Calculated properties

When Zn2(O2)F4 (C2/m) is calculated with r²SCAN+rVV10 shifted to the HSE06 gap, the index of refraction at 39° to the a-axis for a wavelength of 589 nm is 1.45, the index of refraction at 589 nm along a principal axis tilted 32° from b is 1.47 and the 589 nm refractive index for polarization 15° off the c-axis is 1.53.